First-principles data

MgZrFe4 intermetallic in F-43m, cubic by DFT-PBEsol → elastic stiffness c44 97.89 GPa, maximum local spin moment 1.577 μ_B, Hill-averaged Poisson ratio 0.271, speed of sound (longitudinal, polycrystalline) 6.239 km/s, transverse sound velocity vt of the polycrystalline aggregate 3.499 km/s, θD from elastic constants 490.8 K
rubidium potassium palladium chloride Rb2KPdCl6 in I4/m, tetragonal by PET-MAD-S 1.6 (machine-learned potential) → elastic stiffness c44 4.08 GPa, highest zone-center phonon frequency of the computed cell 329.9 1/cm, Hill-averaged Poisson ratio 0.347, speed of sound (longitudinal, polycrystalline) 3.238 km/s, transverse sound velocity vt of the polycrystalline aggregate 1.566 km/s, θD from elastic constants 169.6 K